Calculated properties

We ran optB86b-vdW on a parallel bilayer of Bi2Se3 on InSe in AbbA CaBcA stacking (stacking order: bottom → top, anions: uppercase, in-plane lattices: strained to match) (remark: not checked against measurements; sensitive to the choice of valence shells) and found that its energy relative to AbbA BcAbC stacking is -4.12 meV per unit cell and its interlayer distance between facing atomic planes is 2.885 Å.

We ran B2GP-PLYP-D3(BJ)//ωB97X-D3(BJ) on gaseous P2H4 (name: diphosphane) and found that its vertical ionization energy is 9.66 eV.

We ran r2SCAN+rVV10 on wz-ZnO with a cation-site Mg concentration of 50% ((0001) film, biaxial strain ε = -2%, one Zn24Mg24O48 quasirandom cell, lowest-lying unconstrained +P to −P path found, 48 f.u.) and found that its volume per cation at the transition state is 23.47 Å^3, its lattice parameter ratio c/a of the transition-state structure is 1.682 and its computed energy gap (at the transition state) is 2.41 eV.

When the gas-phase dissociative ionization e⁻ + Ga(OMe)2 → Ga(OMe) + OCH3⁺ (rearranged) + 2 e⁻ is calculated with r2SCAN-D4//ωB97X-D3(BJ) (remark: not checked against measurements), the reaction threshold energy from thermochemistry at 0 K is 8.99 eV.

When interstitial H paired with interstitial H (H_i–H_i) in 2H-tungsten disulfide (space group #194) (2H polytype, at the measured lattice, charge 0, atom: S with 3 W at 2.38 to 2.40 Å, 2.1 Å from the defect) is calculated with HSE06 ΔSCF on r2SCAN geometries (remark: such values missed their lab check, which had only other elements), the S 2p core-electron binding energy shift (ΔCEBE) relative to the pristine lattice is 0.07 eV.

We ran DD-PBE0 on HSE06 geometries on P on Si's site next to a vacancy of C in 4H-SiC (space group P63mc) (4H polytype, charge 0, spin 1/2, on the quasi-cubic site of C and the quasi-cubic site of Si, about Cs symmetry, nucleus: Si with 4 C at 1.88 to 1.89 Å, 3.06 Å from the atom with the most spin, mean of 2 alike) (remark: the isotropic part lacks core polarization) and found that its isotropic HFCC of ²⁹Si is -30.7 MHz and its silicon-29 dipolar hyperfine coupling constant (A∥ − A_iso)/2 is -2.24 MHz.

When Si-site As (As_Si) in β-silicon nitride (space group #176) (M_tot = 0 μ_B at q = +1, M_tot = 1 μ_B at q = 0) is calculated with DD-r2SCAN (remark: one charge is never the lowest (negative U); such values missed their lab check), the emission linewidth at 0 K for electron capture by the +1 charge state is 0.62 eV and the emission linewidth at 0 K for hole capture by the 0 charge state is 0.73 eV.

We ran r2SCAN+rVV10 on the etch step (*O)2SiF2 + Cl2(g) → (*O)SiClF2 + *OCl (Cl2 breaking the Si-O back bond; once the site has reacted with 1 HF) on amorphous SiO2 surface with 1.4 free OH/nm² (Si site with initial bond lengths Si-F 1.58, 1.58 Å and Si-O 1.59, 1.60 Å, breaking the 1.59 Å bond, 1.45 nm² cell) (remark: not checked against measurements; one patch of a glass that a learned potential made; one site of one small amorphous model; the surface is metastable, as it has a lower form) and found that its binding energy of the reactant to the surface (negative if bound) is -0.38 eV, its relative energy of the product (separated reactants = 0) is 1.28 eV and its product energy relative to the separated reactants at the best site found is 1.19 eV.

We ran CCSD(T)//ωB97X-D3(BJ) on the gas-phase dissociative electron attachment e⁻ + GeHMeCl → GeHMe + Cl⁻ (remark: not checked against measurements) and found that its reaction threshold energy from thermochemistry at 0 K is -0.48 eV.

When joint attack of aqueous HF and H3O⁺ on cluster-modeled low-k organosilicate (Si(CH3)2(OH)-OSi(OH)3) with Si-O bond rupture (3 extra explicit H2O, [preassociated etchant] = 1 M, direct route, no adduct) is calculated with ωB97M-V/SMD//B3LYP-D4 (remark: this method missed its lab check; a lower path may exist), the activation free energy at 25 °C (largest rise from the reactants or any earlier minimum) is 77.2 kJ/mol and the log10 of the pseudo-first-order Eyring rate constant per bond in s⁻¹ at 25 °C and 1 mol/L preassociated etchant is -0.7.

When the reaction HfI4 → HfI3* + I* on bare Pt(111) surface (supercell area of 1.07 nm²) is calculated with r2SCAN+rVV10 (remark: its electronic state is in doubt), the Bader charge on the reacting Pt atom in the transition state is -0.05 e, the Bader charge on the reacting Hf atom in the transition state is 1.99 e and the Bader charge on the reacting I atom in the transition state is 0.02 e.

We ran ωB97X-D3(BJ) on an intermediate of the gas-phase reaction Hf(N(CH3)2)3Cp + cyclo[OSiH2OSiH2] → Hf(OSiH2OSiH2N(CH3)2)(N(CH3)2)2Cp (singlet, with both the old and the new bonds; second reactant: a molecular model of a siloxane ring of two Si; surface modeled: silica) and found that its distance between the Hf and N atoms whose bond is broken in the reaction is 2.29 Å, its Hf-N MBO (bond broken on reaction) is 0.48, its distance between the Si and O atoms whose bond is broken in the reaction is 1.80 Å, its Si-O MBO (bond broken on reaction) is 0.72, its Hf-O internuclear distance for the bond formed in going from reactants to products is 2.23 Å and its Mayer bond order of the Hf–O bond formed in the reaction is 0.34.

When the etch step *Ti + *OH + HF(g) + NH3(g) → *Ti-F + H2O(g) + NH3(g) (HF turning OH into H2O, with NH3 as the proton's relay) on anatase TiO2(001) with 4.7 terminal OH groups per nm², hydroxylated (cell area 1.28 nm²) is calculated with r2SCAN+rVV10 (remark: the saddle covers only a later part of the step), the Ti-F separation at the saddle point (bond formed in the reaction) is 2.00 Å, the N-H separation at the saddle point (bond formed in the reaction) is 1.02 Å, the O-H separation at the saddle point (bond formed in the reaction) is 1.13 Å, the r(F-H) at the TS, bond broken is 3.49 Å, the r(N-H) at the TS, bond broken is 1.37 Å and the r(O-Ti) at the TS, bond broken is 2.03 Å.

When a Mo atom (in C8H25MoN4; bonded to 4 N, and to Ru of the surface) of reacted Mo(NMe2)4 (turned into C8H25MoN4 (with H from the slab, on Ru)) on H/Ru(0001) (1 ML, fcc hollow) (areal coverage of 0.99 per square nanometer) is calculated with r2SCAN+rVV10 (remark: other products may be lower), the shortest Mo–N bond length is 1.96 Å, the d_max(Mo–N) is 2.44 Å, the bond length between adsorbate Mo and surface Ru is 2.31 Å and the height z (z = 0 at the top heavy atom of the adsorbate-free surface) is 3.0 Å.

We ran harmonic transition-state theory on optB88-vdW//rev-vdW-DF2 on cyclo[C(CHCH2)CHCHCHCH]* + * → cyclo[C(CHCH)CHCHCHCH]* + H* on CoAl(110) (Al/Co-terminated) (remark: the same calculation in rev-vdW-DF2 missed its lab check on barriers) and found that its base-10 logarithm of the forward reaction rate constant in s⁻¹ at 200 °C is 9.7, its base-10 logarithm of the forward reaction rate constant in s⁻¹ at 300 °C is 10.4, its base-10 logarithm of the forward reaction rate constant in s⁻¹ at 400 °C is 10.8 and its 300 °C reverse rate constant per site at unit coverages, log10(k/s⁻¹) is 7.8.

We ran r2SCAN+rVV10 on one H2 molecule in hybrid organosilica glass (SiCOH) with CH2 substituted for one in four bridging oxygens (simulation cell Si32C16O48H32) (at rest in the lowest-energy site of one cell, centered 2.73 Å from the nearest atom of the pristine glass, shortest H–H contact 2.65 Å) (remark: the glass is a bond-switching model) and found that its harmonic wavenumber ν̃ of the highest-frequency guest mode in a rigid glass matrix is 4340 1/cm, its ω_harm of the guest (2nd highest mode, fixed host) is 270 1/cm, its 3rd highest harmonic eigenfrequency of the guest with the glass immobilised is 220 1/cm, its rigid-host harmonic frequency ω of guest mode 4 (in descending order of frequency) is 180 1/cm and its rigid-host harmonic frequency ω of guest mode 5 (in descending order of frequency) is 130 1/cm.

We ran detailed balance with unit sticking on optB88-vdW//rev-vdW-DF2 on SiCl2 on the Si-terminated C49-TiSi2(021) surface (a < c < b) (remark: the same calculation in rev-vdW-DF2 missed its lab check on binding energies) and found that its common logarithm of the desorption rate coefficient k_des in s⁻¹ at 200 °C is -4.3, its common logarithm of the desorption rate coefficient k_des in s⁻¹ at 300 °C is -0.7 and its common logarithm of the desorption rate coefficient k_des in s⁻¹ at 400 °C is 1.9.

We ran r2SCAN+rVV10//rev-vdW-DF2 on the reaction SiH3OC(CH3)(CHC(CH3)(O))* → acac* + SiH3* on Sc/Si-terminated ScSi(010) (axes c < a < b) (acac: acetylacetonate) (remark: the same calculation in rev-vdW-DF2 missed its lab check; the program warned about an electronic state; a lower, chelated state may have been missed; it probably has a faster way to split) and found that its intrinsic activation energy of the surface step, from the adsorbed reactant is 0.27 eV.

We ran r2SCAN-D4/SMD//B3LYP-D4 on the cleavage of the Si–N bond of the silicon nitride cluster model Si(NH2)3-NHSiH3 by NH3 in aqueous solution (associative pathway, 3 additional explicit waters, etchant concentration 1 mol/L) (remark: this method missed its lab check; the change with temperature is unreliable; ωB97M-V's Si-N barriers are far below those from measured etch rates) and found that its log10 of the per-bond transition state theory rate in s⁻¹ at 80 °C in 1 M etchant is -3.0.

When the gas-phase reaction SnCl3(NiPr2) → SnHCl3 + iPrN=CMe2 is calculated with transition-state theory on ωB97M(2)//PBE0-D3(BJ) (remark: not checked against measurements), the log10(k∞/s⁻¹) at 200 °C is -10.7, the log10(k∞/s⁻¹) at 300 °C is -6.5 and the log10(k∞/s⁻¹) at 400 °C is -3.6.

We ran r2SCAN+rVV10 on Mo(CO)6 adsorbed on a full inhibitor layer of butylamine (bound by BuNH2 → C4H10N* + ½ H2; 5.9 per nm²) on bare Mo(110) (1.54 nm² cell) and found that its closest approach of the molecule's O to any inhibitor H atom is 2.60 Å, its Mo height of the precursor above the pristine layer's top heavy atom is 3.6 Å and its total Bader charge of the adsorbed molecule is -0.08 e.

We ran HSE06-D3(BJ)//r2SCAN+rVV10 with a ωB97M-V cluster correction on the reaction GeH3(g) + H* → GeH4(g) (abstraction by a radical) at a surface Si atom on hydrogen-covered Si(001) with a (2×1) reconstruction (simulation cell of area 2.36 nm²) (remark: r2SCAN+rVV10 missed its lab check on barriers; a barrierless path may exist) and found that its energy barrier relative to the adsorbed reactants is 0.23 eV, its relative energy of the TS (separated reactants = 0) is -0.09 eV, its reverse barrier height measured from the adsorbed product state is 0.31 eV and its effective barrier with desorption included (largest climb from any state to a later one along the reaction path) is 0.23 eV.

When dissociation of adsorbed BBB into adsorbed B2 and an adsorbed B atom on Al-terminated γ-TiAl(110) is calculated with harmonic transition-state theory on rev-vdW-DF2 (remark: this method missed its lab check on barriers; the saddle has no imaginary mode on a rigid slab; the surface itself rearranges), the base-10 logarithm of the forward reaction rate constant in s⁻¹ at 200 °C is 0.0, the base-10 logarithm of the forward reaction rate constant in s⁻¹ at 300 °C is 2.3, the base-10 logarithm of the forward reaction rate constant in s⁻¹ at 400 °C is 3.9 and the 300 °C reverse rate constant per site at unit coverages, log10(k/s⁻¹) is 9.1.

We ran RPBE//rev-vdW-DF2 on platinum(II,IV) oxide (space group #223) (remark: not checked against measurements; open d shells are described poorly without a U) and found that its heat of formation is -0.29 eV per atom. Experimentally, Pt3O4 (phase not stated) has a formation enthalpy of -0.242 eV/atom (298 K).